At the TM level, Cu₄Ge₂SeS₅ (No. 1) (remark: doubtful: the gap is so narrow that the bands may be inverted) shows a hole mass (harmonic mean over directions) of 0.418 m_e. According to PBEsol, Bi₃AsSe₃O₄ (No. 38) (remark: doubtful) has a hole mass (harmonic mean over directions) of 0.435 m_e.